[DFT (PBEsol)] CaWO4 [P2/c]: theoretical VBM–CBM gap = 3.4 eV
[PET-OMat-S (machine-learned potential)] Co6ZnGaSi4 [P6/mmm, #191]: bulk elastic modulus = 164 GPa